Calculated properties

[r2SCAN+D3(BJ)] Zr4N4At3I (Fmm2): formation energy = -1.72 eV per atom
[HSE06] AuAlS2 (C2/c), (001) surface, 14.6 Å thick: ionization energy = 6.08 eV
[PBEsol] FeRh4AuGa2 (P4/mmm), neutral Ga monovacancy (VGa) (next to 4 Au and 8 Rh), 32-atom host supercell (remark: doubtful): net spin moment of the cell = 16.59 μB
[PBEsol] barium iron tantalate (Ba2FeTaO6) (Fm-3m) (remark: not the ground state): calculated gap between filled and empty levels = 0.092 eV, calculated widest gap near the Fermi level = 0.347 eV
[HSE06] plattnerite (lead(IV) oxide), (001) surface, 8.5 Å thick: calculated band gap = 1.00 eV; vs experimental value: bulk PbO2 (β, P42/mnm): optical gap = 1.7 eV
[rev-vdW-DF2] HfSnSe4 (P-3m1), V substituting for Sn, 1 in 6 (remark: doubtful): net spin moment of the cell = 0.123 μB, largest spin moment on one atom = 0.083 μB
[r2SCAN+rVV10] Sc3FeGa3Sn2 (P-62m): volume = 18.9 Å³ per atom
[r2SCAN+SOC] Ba2As (Fm-3m): density of states within about 0.2 eV of the Fermi level = 0.614 states/eV per atom, mean Fermi velocity = 4.102 10⁵ m/s
[PBEsol] Pt3AuAs8 (R-3), neutral As monovacancy (VAs) (next to 1 As, 1 Au and 2 Pt), 24-atom cell, μi = μi(pure element): formation energy = 1.97 eV
[r²SCAN] La6YS8 (I4/mmm): lattice constant a = 8.281 Å, lattice constant c = 11.71 Å
[PBEsol] LaY4Ag (P4/mmm), (101) surface, 10.4 Å thick: work function = 3.01 eV
[PBEsol] NbTi2C3 (P-3m1), neutral C monovacancy (VC) (next to 3 Nb and 3 Ti), 24-atom host supercell: density of states within about 0.4 eV of the Fermi level = 0.282 states/eV per atom
[r2SCAN+rVV10] hexagonal tungsten disilicide (P6_222), La dopant on a W site (LaW), substitution level 1/9: substitution energy = 4.31 eV
[r²SCAN] MgSc3N (P1), S dopant on a N site (SN) (site 2 of 2), substitution level 1/6: substitution energy = 0.57 eV
[PBEsol+DMFT] HfB2, (10-11) film, about 15 Å thick, with Ti for the outermost Hf: largest lasting moment of a d shell in the paramagnet = 0.081 μB, largest instantaneous moment of a d shell = 1.541 μB, mass enhancement of the quasiparticles = 1.061
[r2SCAN+rVV10] LaYNiCu (Amm2): volume = 22.0 Å³ per atom